Computed values

## cubic Li2AgBi (F-43m)
DFT-r2SCAN results
absorption of a small sphere in water (400 to 700 nm): 9.5 μm²/μm³
absorption of a small sphere in water (700 to 1350 nm): 4.7 μm²/μm³

## SD-Li2PO2N
DFT-r2SCAN results
hole mass (along c): 7.4 m_e
hole mass (along b): 13 m_e
hole mass (along a): 16 m_e

## AcP3N6 (Ibam)
DFT-r2SCAN results
electron mass (along c): 0.54 m_e
electron mass (along a): 0.82 m_e
electron mass (along b): 1.0 m_e

## tetragonal Ca2Ni3GaAs4 (P-4m2)
DFT-r2SCAN results
mean Bader charge (Ca): 1.41 e
mean Bader charge (Ni): -0.15 e
mean Bader charge (Ga): 0.44 e
mean Bader charge (As): -0.70 e

## trigonal CsTlUCl6 (P-31c)
r²SCAN+U shifted to the HSE06 gap results
onset of direct absorption at 1 per μm: 3.25 eV
calculated onset above band gap: 0.07 eV
onset of direct absorption at 10 per μm: 5.43 eV
direct absorption at 589 nm: 0.00 per μm
efficiency of an ideal solar cell 0.5 μm thick by direct absorption: 0.7 %

## rhombohedral FePt2Al4 (R-3m)
DFT-r2SCAN results
bulk modulus: 155 GPa

## tetragonal CrNi2Zn (P4/mmm)
DFT-r2SCAN results
states at the Fermi level: 0.68 per eV per atom

## cubic YbCr2Al20 (Fd-3m)
DFT-r2SCAN results
mean Bader charge (Yb): 1.23 e
mean Bader charge (Cr): -1.61 e
mean Bader charge (Al): 0.10 e

## orthorhombic GeI3Br (Pmn21)
r²SCAN+rVV10 results
electrons per atom (filled shells, Ge 4s): 1.3
band centre from the valence band top (filled shells, Ge 4s): -9.42 eV
electrons per atom (filled shells, Ge 4p): 2.2
electrons per atom (filled shells, I 5p): 5.1
band centre from the valence band top (filled shells, I 5p): -1.51 eV
electrons per atom (filled shells, Br 4p): 5.2

## tetragonal Hf3Ni4Sb2As2 (I-42m)
DFT-r2SCAN results
formation energy: -0.68 eV/atom

## tetragonal VRh3Al2 (P4/mmm)
r²SCAN + spin-orbit coupling results
magnetic anisotropy constant: 0.12 MJ/m³
magnetic anisotropy energy: 0.062 meV per magnetic atom

## RuIr2Ga3 (Cmmm)
DFT-r2SCAN results
reflectance (450 nm): 43 %
reflectance (550 nm): 43 %
reflectance (633 nm): 44 %
reflectance (650 nm): 44 %

## tetragonal BeCdSn2As4 (I-42m)
r²SCAN+rVV10 results
electron effective mass: 0.12 m_e

## C7H12N2O6 (P21)
r²SCAN+rVV10 results
electrons per atom (filled shells, N 2p): 4.1
band centre from the valence band top (filled shells, N 2p): -6.73 eV

## tetragonal Sc2Pt4ZnSi3 (P-4m2)
DFT-r2SCAN results
absorption of a small sphere in water (400 to 700 nm): 17 μm²/μm³
absorption of a small sphere in water (700 to 1350 nm): 7.1 μm²/μm³

## orthorhombic Ni2SbTe (Pbcm)
DFT-r2SCAN results
permittivity at 633 nm (ε1): -9.8
permittivity at 633 nm (ε2): 13

## Cr2WF8 (P-1)
r²SCAN+U results
mean Bader basin volume (Cr): 10.8 Å³
mean Bader basin volume (W): 11.6 Å³
mean Bader basin volume (F): 13.7 Å³

## cubic YScRu4 (F-43m)
DFT-r2SCAN results
magnetisation: 0.071 T
spin polarisation at Fermi level: -42 %

## orthorhombic Ta2VPt (Ama2)
DFT-r2SCAN results
sizes of spin moments (with spin-orbit coupling, V): 0.94 μB

## triclinic Rb4BeO3 (P-1)
DFT-r2SCAN results
volume: 20.3 Å³/atom

## tetragonal Sc2Mg2PdPt2Zn (P-4m2)
DFT-r2SCAN results
resistivity times mean free path along worst axis: 11.0 ×10⁻¹⁶ Ω m²

## tetragonal V4CoRh4 (I4/mmm)
DFT-r2SCAN results
resistivity times mean free path along worst axis: 15.4 ×10⁻¹⁶ Ω m²
spin polarisation of current: 24 %

## monoclinic NiPdSe3 (P21/m)
DFT-r2SCAN results
mean Bader charge (Ni): 0.40 e
mean Bader charge (Pd): 0.23 e
mean Bader charge (Se): -0.21 e

## Ba2HfVS6 (Fm-3m)
DFT-r2SCAN results
density: 5.02 g/cm³